r2SCANh predicts that Cs$_2$TeO$_4$ (Pnma, No. 62) has an ε(0) of 8.3.

r2SCAN+rVV10 predicts that AgVOF$_4$ (P2$_1$/c, No. 14) has a formation energy of -2.49 eV per atom.

r2SCAN predicts that In2Si2O7 (C2/m) has a bulk modulus K of 171 GPa.

derived from AMSET without the carriers' screening of phonons (r2SCAN's bands fitted to HSE06's, with spin-orbit coupling), and from the phonons' Boltzmann equation (r2SCAN) gives ScRhTe (F$\bar{4}$3m, No. 216) a ZT_max (n-type, T = 600 K, κ$_{ph}$ scaled from 300 K) of 0.459.

r2SCAN predicts that YMg$_4$Pd (Pmma, No. 51) has a formation energy of -0.34 eV per atom.

r2SCAN+U predicts that Sr12Mn6O23 (P-1) (remark: the magnetic order is undecided) has a net magnetic moment μ of 0.00 μB per atom.

r2SCAN+rVV10 gives Na$_2$PdC$_2$ (P$\bar{3}$m1, No. 164) a lattice contribution to the thermal conductivity at 300 K, maximized over direction (Boltzmann equation, r2SCAN functional) of 12.20 W/m·K and an isotope effect P = κ$_{pure}$/κ$_{nat}$ − 1 on the lattice thermal conductivity at 300 K in vdW-corrected r2SCAN of 1.06 %.

r2SCAN+rVV10 gives InZr$_2$Se$_4$ (P2/m, No. 10) an a-axis plasma frequency of 3.05 eV, a plasma frequency along the b axis of 3.43 eV, a plasma frequency along the c axis of 1.44 eV and a largest principal value of the plasma frequency tensor of 3.43 eV.

r2SCAN+rVV10 gives HgCd2S3 (Cc) a formation energy of -0.59 eV per atom.

r2SCAN+rVV10 predicts that SnS$_2$ (R$\bar{3}$m, No. 166) has a crystal density of 4.34 g/cm³, an energy above the convex hull of competing phases of -84 meV atom⁻¹ and a cohesive energy E$_c$ of 3.73 eV per atom. Experiment gives SnS2 (P-3m1) a density of 4.5 g/cm³ (288 to 298 K) and a cohesive energy of 3.49 eV per atom (heats of formation).

r2SCAN gives Fe$_5$IrSi$_2$ (R3m, No. 160) a formation energy of -0.30 eV per atom.

r2SCAN gives Ba$_4$TiSn$_3$O$_{12}$ (P4/mmm, No. 123) a crystal density of 6.91 g/cm³, an energy above the convex hull of competing phases of 7 meV atom⁻¹ and a cohesive energy E$_c$ of 5.53 eV per atom.